Calculated properties

At the HSE06 hybrid DFT level, a Pb_Zr center (14-fold site) in orthorhombic AlNZr3 (Cmcm) (with 16.7% lead) shows an electronic DOS in a window of about ±0.4 eV centered on the Fermi energy of 0.415 states/eV per atom.
At the r2SCAN meta-GGA level, a neutral As vacancy (site 2 of 2) in Ga4NAs3 (Amm2) (32-atom cell) shows an electronic DOS in a window of about ±0.4 eV centered on the Fermi energy of 0.092 states/eV per atom.
At the SCAN level, a Pb_Al center in tetragonal Al4AuPt (P4/mmm) (1 of 16 replaced) shows an electronic DOS in a window of about ±0.4 eV centered on the Fermi energy of 0.345 states/eV per atom.
According to HSE06 hybrid DFT, a neutral V_Hf center in trigonal Al2Co3Hf (P-3m1) (periodic cell with 36 atoms) has an electronic DOS in a window of about ±0.4 eV centered on the Fermi energy of 0.340 states/eV per atom, a spin polarisation near the Fermi level of -3.54 %, a total spin moment per cell of 16.74 μ_B and a largest local magnetic moment (spin contribution) of 1.929 μ_B.
According to GGA-PBEsol, a Pt_Ti center (3-fold site) in hexagonal C2SiTi3 (P63/mmc) (1 of 24 replaced) has an electronic DOS in a window of about ±0.4 eV centered on the Fermi energy of 0.332 states/eV per atom.
At the vdW-DF3-opt2 level, a neutral Cl_i center in rhombohedral ClHSc (R-3m) (periodic cell with 24 atoms) shows an electronic DOS in a window of about ±0.4 eV centered on the Fermi energy of 0.335 states/eV per atom.
According to TASK, PdNiCuSn (Pmmm) has an electronic DOS in a window of about ±0.4 eV centered on the Fermi energy of 0.398 states/eV per atom.
According to GGA-PBEsol, a S_As center in trigonal AlAsIn2N2 (P3m1) (1 of 4 replaced) has an electronic DOS in a window of about ±0.4 eV centered on the Fermi energy of 0.075 states/eV per atom.